N₂* on Ru(0001) bearing 1.9 pre-adsorbed 1,3-cyclohexadiene (chd) molecules per nm², 1.59 nm² cell, chd: 1,3-cyclohexadiene by rev-vdW-DF2 (remark: this method missed its lab check on clean surfaces; the clean surface's cell may differ in width) -> change in E_ads with respect to the pristine surface (positive = less strongly bound) -0.05 eV
RhCl(CO)₂ on CO-precovered Rh(211) (7.5 CO/nm²), periodic surface cell of 1.07 square nanometres by optB88-vdW//rev-vdW-DF2 (remark: the same calculation in rev-vdW-DF2 missed its lab check on clean surfaces; an adsorbed state may be short-lived; it may split as it lands) -> change in E_ads with respect to the pristine surface (positive = less strongly bound) 0.97 eV
H₂(ads) on Ir(111) precovered with cyclopentadienyl (Cp) groups at 2.5 per nm², periodic surface cell of 1.61 square nanometres by RPBE//rev-vdW-DF2 (remark: the same calculation in rev-vdW-DF2 missed its lab check on clean surfaces; the clean surface's cell may differ in width) -> change in E_ads with respect to the pristine surface (positive = less strongly bound) -0.02 eV
AlH(CH₃)* on Al-terminated RuAl(100) at a preadsorbed EtCp coverage of 2.5 nm⁻², periodic surface cell of 1.61 square nanometres by r2SCAN+rVV10//rev-vdW-DF2 (remark: the same calculation in rev-vdW-DF2 missed its lab check on clean surfaces; the layer rearranges into a higher form than its reference, and a lower one may exist; the search may have missed a lower arrangement of the layer; the clean surface's cell may differ in width) -> change in E_ads with respect to the pristine surface (positive = less strongly bound) 0.15 eV